Computed values

ωB97X-D3(BJ) run on the gas-phase reaction Al(CH3CH(CH3)O)(CH3)2 + Si(OH)(OSiH3)3 → Al(OSi(OSiH3)3)(CH3)2 + CH3CH(CH3)OH, second reactant: a molecular model of a lone silanol; surface modeled: silica (remark: the pair has a much lower bound form, so the molecule may stay on the site instead; the new group bends back onto the metal, which a surface may not allow) finished: ΔS of reaction at 1 bar and 298 K = -47.4 J/(mol K), zero-point vibrational energy contribution to the heat of reaction = 5.8 kJ mol⁻¹
DFT-PBEsol run on otherwise H-covered Si(001)-2×1, band of the twist of GeH2 bonded to two Si (mixed with the wag of GeH2 bonded to two Si; one mode per cell) at the reacting site before the step Cl* + H* → HCl(g) (with one atom from each of two neighbouring top atoms that aren't dimerised (SiH-Cl and GeH-H); each site atom also has an outer H), 2.4 nm² cell finished: harmonic vibrational frequency = 556 1/cm
HSE06 ΔSCF on r²SCAN+rVV10 geometries run on α-cristobalite SiO2(101) with 4.9 single silanols per nm², C atom (in a molecule with no bond to the surface; bonded to 2 H and 2 C) of intact adsorbed (3-aminopropyl)triethoxysilane, coverage 0.61 per nm² (remark: not checked against measurements) finished: core-level C 1s binding-energy shift (relative to C bonded to 2 H and 2 C in gaseous APTES) = 0.45 eV
LDA on PBEsol geometries run on orthorhombic dinickel silicide (space group Pnma, No. 62), randomly distributed O interstitials, 3.1 defects per 100 lattice sites finished: DOS at EF = 0.42 states/(eV atom)
rev-vdW-DF2 run on dissociation of adsorbed SiHCH3 into adsorbed CH3 and SiH on the Si-terminated (112) surface of tetragonal MoSi2 finished: C-Si separation at the saddle point for the dissociating bond = 2.12 Å, magnitude of the imaginary vibrational wavenumber at the saddle point, slab kept rigid = 182 1/cm, net Bader charge on the adsorbate in the activated complex = -0.19 e, ZPE correction to the forward barrier = -0.05 eV
DFT (LDA) run on tetragonal (P42/nmc) Hf0.5Zr0.5O2 with Sr on 6.25% of the cation sites and compensating vacancies on 3.12% of the O sites, clamped to the polar phase's (111) plane at +2% biaxial strain, in its own lowest orientation, one quasi-random Hf15Zr15Sr2O62 cell (remark: not checked against measurements; the tetragonal cell is distorted, and is tetragonal only on average) finished: average high-frequency dielectric constant ε∞ = 5.21
detailed balance with unit sticking on optB88-vdW//rev-vdW-DF2 run on C2H2 adsorbed on Si-terminated TiSi2(111) (Strukturbericht C54) (remark: the same calculation in rev-vdW-DF2 missed its lab check on binding energies) finished: log10(k_des/s⁻¹) at 200 °C = -8.0, log10(k_des/s⁻¹) at 300 °C = -3.6, log10(k_des/s⁻¹) at 400 °C = -0.5
rev-vdW-DF2 run on reaction Ti(N(CH3)2)2Cl* → Ti(N(CH3)2)Cl* + N(CH3)2* on Al-terminated Al3Ti(110) (remark: this method missed its lab check) finished: activation barrier relative to the adsorbed reactant = 0.87 eV
transition-state theory on ωB97M-V//r²SCAN+rVV10 run on amorphous Ta2O5 surface with an OH density of 4.7 nm⁻², MoO2Cl2 adsorbed on a full inhibitor layer of butylphosphonic acid (bound by BuPO3H2 + OH* → PC4H10O3* + H2O; 4.7 per nm²), less one molecule per cell,, slab cell with a surface area of 1.27 nm² (remark: not checked against measurements; one patch of a glass that a learned potential made; the reference layer relaxed to a lower form; the slab has a lower form; with estimated vibrations) finished: Arrhenius E_des for intact molecular desorption at 400 °C = 1.28 eV, log10 of the rate coefficient for molecular desorption in s⁻¹ at 250 °C = 5.5, log10 of the rate coefficient for molecular desorption in s⁻¹ at 400 °C = 8.3, log10 of the rate coefficient for molecular desorption in s⁻¹ at 550 °C = 10.0
rev-vdW-DF2 run on O-transfer step from adsorbed CH3C(O)CHC(CH2)O to the Mo(321) surface, CH3C(O)CHC(CH2)O* → CH3CCHC(CH2)O* + O* (remark: not checked against measurements) finished: energy of reaction with all species adsorbed separately = -1.26 eV
harmonic transition-state theory on optB88-vdW//rev-vdW-DF2 run on the reaction RhCl3* + AlCl2* → AlCl3* + RhCl2* on Al/Rh-terminated RhAl(110) (remark: the same calculation in rev-vdW-DF2 missed its lab check on barriers; the path may rise further; only an estimate, as no saddle converged) finished: log10 of the forward rate constant in site⁻¹ s⁻¹ at 200 °C and unit coverages = 8.1, log10 of the forward rate constant in site⁻¹ s⁻¹ at 300 °C and unit coverages = 8.8, log10 of the forward rate constant in site⁻¹ s⁻¹ at 400 °C and unit coverages = 9.3, log10 kb (s⁻¹ per site, unit coverages) at 300 °C = 2.5
PBE0-D3(BJ)/SMD//B3LYP-D4 run on aqueous Y-O scission with H3PO4 as the etching species (YCl2(H2O)-OY(OH)2(H2O) cluster for Y2O3), 3 additional explicit waters, etchant concentration 1 mol/L, via initial coordination of the entering group to the metal (remark: this method missed its lab check; includes the metal's uptake of water; the metal may hold too few waters; forms with a further bridge, which can be much lower, were left out) finished: relative Gibbs energy of the post-reaction complex (25 °C, separated reactants as zero) = -132.5 kJ mol⁻¹